Calculated properties

ThAsSe (space group P4/nmm) by DFT (r2SCAN) => mean Bader charge on thorium atoms 2.04 e, mean Bader charge on arsenic atoms -0.81 e, mean Bader charge on selenium atoms -1.23 e
As1 Lu1 Pt1 (space group P6₃/mmc, #194) by DFT (r2SCAN) => electronic density of states N(EF) with SO coupling 0.21 per eV per atom
B1 Co1 F5 (space group C2/c, #15) by r²SCAN+U => mean Bader basin volume V_Bader of Co 9.6 Å3, mean Bader basin volume V_Bader of B 1.0 Å3, mean Bader basin volume V_Bader of F 14.9 Å3
Al1 Cr3 Na4 O8 (space group R3̄m, #166) by r²SCAN+U => calculated band gap Eg 3.5 eV
Mo1 Se4 Te4 W3 (space group P6̄m2, #187) by r²SCAN+rVV10 => mean Bader charge on tungsten atoms 0.86 e, mean Bader charge on molybdenum atoms 1.10 e, mean Bader charge on tellurium atoms -0.33 e, mean Bader charge on selenium atoms -0.59 e
B1 Co2 Ni1 Sc1 (space group P4/mmm, #123) by DFT (r2SCAN) => Vzz at the Sc nucleus -1.10 ×10²¹ V/m², electric field gradient asymmetry η at the scandium nucleus 0.00, absolute value of the nuclear quadrupole coupling constant of scandium 5.86 MHz, highest Sc NQR frequency 1.26 MHz, Vzz at the Co nucleus -4.91 ×10²¹ V/m², electric field gradient asymmetry η at the cobalt nucleus 0.11
Ag1 Nb1 S4 Tl2 (space group Fddd, #70) by hybrid DFT (HSE06) => calculated direct gap Eg^dir 2.62 eV, calculated Eg^SOC 2.53 eV, calculated lowest direct bandgap including spin-orbit interaction 2.55 eV
La3 Rb4 S8 Sb1 (space group R3̄m, #166) by r²SCAN+rVV10 => nearest-neighbour Sb–S distance 2.82 Å, nearest-neighbour La–S distance 2.89 Å, nearest-neighbour Rb–S distance 3.33 Å
Ru1 Ta5 (space group P4/mmm, #123) by DFT (r2SCAN) => Im ε_inter at ħω = 3 eV 16, Im ε_inter at ħω = 5 eV 14
Ca5TiSn4(BO3)10 (space group P-1) by DFT (r2SCAN) => rate of change of the band gap with pressure 20.5 meV/GPa, calculated derivative of the band gap with respect to ln V -2.49 eV, B 122 GPa
Ca2 Se4 Sn1 Sr1 (space group P2/m, #10) by r²SCAN+rVV10 => C44 42.7 GPa, C55 42.7 GPa, C66 31.3 GPa, C15 -14.0 GPa, C25 13.4 GPa, C35 0.7 GPa
Ba4 Co1 Cu7 O24 Sr4 (space group Cm, #8) by DFT (r2SCAN) => saturation magnetization 0.041 T, spin polarization ratio at the Fermi level -31 %
Mg1 Ru2 Sn1 (space group Fm3̄m, #225) by DFT (r2SCAN) => N(EF) 0.84 per eV per atom
Ca1 Cl4 K1 Rb1 (space group I4mm, #107) by r²SCAN+rVV10 => absolute value of the nuclear quadrupole coupling constant of potassium 1.54 MHz, highest K NQR frequency 0.771 MHz, Vzz at the Ca nucleus -0.47 ×10²¹ V/m², electric field gradient asymmetry η at the calcium nucleus 0.00, absolute value of the nuclear quadrupole coupling constant of calcium 0.467 MHz, highest Ca NQR frequency 0.100 MHz
Ac1 Cs3 La2 Se6 (space group C2/m, #12) by r²SCAN+rVV10 shifted to the HSE06 gap => n(589 nm, E ⊥ ab) 2.26, refractive index nb at 589 nm 2.37, RI at 589 nm (along a) 2.37
Cs2PbNpS4 (space group P2/m) by r²SCAN+rVV10 => maximum sphere-projected spin moment 2.96 Bohr magnetons